Hf2Pt2AlBi [I-42d] by DFT (r2SCAN) → energy separation between the two highest valence bands 0.00 eV